- interstitial Cl in amorphous In-Ga-Zn-O with an In:Ga:Zn atomic ratio of 2:1:2, site mean, E_F set to the CBM, μ = ½E(Cl2): HSE06 (relaxed in HSE06) (remark: a learned potential made the glass; not checked against measurements) formation energy (charge -1) -0.64 eV
- gaseous MnH(CO)5: PBE0-D3(BJ) Mn-H distance (centre to ligand) 1.561 Å, Mn-C distance (centre to ligand) 1.829 Å, intrinsic atomic orbital charge on the central Mn 0.40 e, Bader charge on the central Mn 0.93 e